## strontium rhodium gold nitride Sr₂RhAuN (P4/mmm)
PET-OMat-S (machine-learned potential) results
bulk modulus K: 66 GPa

## Zn₃CdSTe₃ (R3m)
Stillinger-Weber (force field) results
bulk modulus K: 63 GPa

## rubidium yttrium scandium sulfide Rb₂YScS₄ (P-3m1)
PET-OMat-S (machine-learned potential) results
bulk modulus K: 45 GPa

## Zn₄SnGeSi₂As₈ (P1)
PET-OMat-S (machine-learned potential) results
bulk modulus K: 57 GPa

## intermetallic WPtNi₂ (I-4m2)
MACE-MPA-0 (machine-learned potential) results
bulk modulus K: 274 GPa

## intermetallic Mg₂Zr₂Zn (I4/mmm)
DFT-PBEsol results
bulk modulus K: 70 GPa

## intermetallic ZrV₂Mn (Immm)
MACE-MPA-0 (machine-learned potential) results
bulk modulus K: 147 GPa

## TaPtCu4 (F-43m)
hybrid DFT (HSE06) results
bulk modulus K: 202 GPa

## intermetallic Cu₄Rh₂TiAl₅ (I4/mmm)
MACE-MPA-0 (machine-learned potential) results
bulk modulus K: 145 GPa

## Na₅HCl₄ (C2/m)
SevenNet-0+D3(BJ) (machine-learned potential) results
bulk modulus K: 27 GPa

## GaAl4P2As3 (Imm2)
PET-OMat-S (machine-learned potential) results
bulk modulus K: 71 GPa

## Hg2Zn2S3Se (Cm)
Stillinger-Weber (force field) results
bulk modulus K: 72 GPa